DFT results

amorphous HfO2 with 6.7 OH per nm², functionalized through O-H* + Ru(dmpd)2 → O-Ru(dmpd)* + Hdmpd, dmpd = dimethylpentadienyl, reaction Ru(dmpd)* + H2 → RuH* + Hdmpd, 1.19 nm² of surface per supercell by r²SCAN+rVV10 (remark: a structure isn't fully relaxed; one patch of a glass that a learned potential made; the precursor's own reaction is doubtful; the reference surface relaxed to a lower form) => newly formed Ru-H bond length in the product 1.55 angstrom